Calculated properties

crystal; symmetry; case; functional; surface energy γ [J m⁻²]
LaRu3B2 (10-10); P6/mmm, #191; terminated by half a layer of LaRu, with B beneath; r2SCAN meta-GGA; 2.1
orthorhombic thallium monoiodide (001); -; terminated by half a layer of TlI, with TlI beneath; r²SCAN+rVV10; 0.3
YIrSn (001); Pnma, #62; Y-terminated, with Ir beneath; r2SCAN meta-GGA; 1.4
Zr3(AsO4)4(O2)2 (1-11); P-1, #2; O-terminated, with 2 O (out of 3 O), O (out of 3 O) and As beneath; r2SCAN meta-GGA; 0.5
Pr2Co2I (10-10); P6_3/mmc, #194; terminated by half a layer of Pr, with Co2I beneath; r²SCAN+rVV10; 1.3
Ta5Al3C (10-10); P6_3/mcm, #193; Al-terminated, with Ta beneath; r2SCAN meta-GGA; 2.4
Ta9VO25 (100); I-4, #82; O-terminated, with Ta (out of TaO), O (out of TaO2), half a layer of O, TaO (out of TaO2), O (out of TaO) and O beneath; r2SCAN meta-GGA; 1.2
CaBi2O6 (101); P4_2/mnm, #136; O-terminated, with BiO beneath; r2SCAN meta-GGA; 1.0
Co5Ni (10-10); P-62m, #189; terminated by 2 Co, with CoNi beneath; r2SCAN meta-GGA; 2.5
Sr3Al2N4 (010); Pnna, #52; terminated by half a layer of SrAl, with N beneath; r2SCAN meta-GGA; 1.2
SrCa2In2Ge (010); Cmcm, #63; Sr-terminated, with 2 Ca beneath; r2SCAN meta-GGA; 0.4
trirutile LiNbWO6 (001); -; Li-terminated, with 2 O beneath; r2SCAN meta-GGA; 0.3
Laves phase U2Fe3Ge (10-10); -; terminated by half a layer of Ge, with 2 Fe beneath; r2SCAN meta-GGA; 1.8
indium manganite (MnInO3); P6_3cm, #185; (11-20) surface plane, Mn3O5-terminated, with O beneath; r²SCAN+U; 1.0
C15 LaIr2 (111); -; terminated by half a layer of Ir, with La beneath; r2SCAN meta-GGA; 1.8
ordered Hf0.5Ti0.5O2 (100); Cmmm, #65; O-terminated, with HfTiO2 beneath; r2SCAN meta-GGA; 1.0
La9In3C2 (0001); P-3m1, #164; La3In-terminated, with C beneath; r2SCAN meta-GGA; 0.7
Bi2Se2S (0001); R-3m, #166; Se-terminated, with Bi beneath; r²SCAN+rVV10; 0.1
monopotassium cyanamide (CHKN2); P2_12_12_1, #19; (001) surface plane, H-terminated, with CNH beneath; r²SCAN+rVV10; 0.3
B2 VRu (100); Pm-3m, #221; terminated by half a layer of Ru, with V beneath; r2SCAN meta-GGA; 3.0
SrMgPd (100); Pnma, #62; Sr-terminated, with Mg beneath; r2SCAN meta-GGA; 0.8
Mg5In5Ga2 (001); C2/m, #12; terminated by half a layer of MgIn2, with Mg2In beneath; r2SCAN meta-GGA; 0.6
Ba2MgGa3Al4; P-4m2; (112) surface, ending in GaAl over Ba2MgGaAl2; r2SCAN meta-GGA; 0.8
Al2SiO (110); I-42d, #122; Al-terminated, with SiO beneath; r2SCAN meta-GGA; 0.7